## MoSr3O6 (P21/c), +2% biaxial strain parallel to (100), zero out-of-plane strain
CHGNet 0.3.0 (machine-learned potential) results
energy relative to the unstrained structure: 8.173 meV atom⁻¹
mean in-plane stress σ_∥ (positive = tensile): 4.151 GPa

## Rh7Ti (Fm-3m), biaxial ε_∥ = +2%, (110) plane
r2SCAN results
remark: doubtful
energy relative to the unstrained structure: 18.57 meV atom⁻¹

## NaHCl2 (Pnnm), +4.5% uniaxial deformation along [010]
SevenNet-l3i5 (machine-learned potential) results
energy relative to the unstrained structure: 1.927 meV atom⁻¹
stress along the uniaxial loading direction (positive for tension): 0.625 GPa

## RhV7 (I4/mmm), biaxial ε_∥ = -1%, (001) plane
PBEsol results
energy relative to the unstrained structure: 2.880 meV atom⁻¹
mean in-plane stress σ_∥ (positive = tensile): -3.794 GPa

## CdNb2O6 (C2/m), -3.6% biaxial strain in the (001) plane, other dimensions held
PET-OMAD-S (machine-learned potential) results
energy relative to the unstrained structure: 32.70 meV atom⁻¹
mean in-plane stress σ_∥ (positive = tensile): -11.59 GPa

## Ag4SiGeS6 (P1), -2% uniaxial deformation along [100]
r2SCAN results
energy relative to the unstrained structure: 1.367 meV atom⁻¹
stress along the uniaxial loading direction (positive for tension): -0.978 GPa

## Pt9AuSn2 (P4/mmm), +1% biaxial strain in the (001) plane
r2SCAN results
remark: doubtful
energy relative to the unstrained structure: 1.616 meV atom⁻¹

## Mn5Ni (Amm2), +3% uniaxial strain along [010], other dimensions held
SevenNet-0 (machine-learned potential) results
energy relative to the unstrained structure: 7.847 meV atom⁻¹
stress along the uniaxial loading direction (positive for tension): 7.382 GPa

## FePt3 (I4/mmm), -0.75% biaxial strain in the (001) plane
PET-OMat-S (machine-learned potential) results
energy relative to the unstrained structure: 1.220 meV atom⁻¹
mean in-plane stress σ_∥ (positive = tensile): -1.745 GPa

## Zn5MgSe2Te4 (P3m1), +0.75% uniaxial deformation along [1-100]
PET-OMat-S (machine-learned potential) results
energy relative to the unstrained structure: 0.286 meV atom⁻¹
stress along the uniaxial loading direction (positive for tension): 0.421 GPa

## In4AlPAs4 (Cm), -1% biaxial strain in the (001) plane
SevenNet-l3i5+D3(BJ) (machine-learned potential) results
energy relative to the unstrained structure: 1.511 meV atom⁻¹
mean in-plane stress σ_∥ (positive = tensile): -0.912 GPa

## V3As2 (P4/m), -4.5% biaxial strain parallel to (110), zero out-of-plane strain
PBEsol results
remark: doubtful
energy relative to the unstrained structure: 78.04 meV atom⁻¹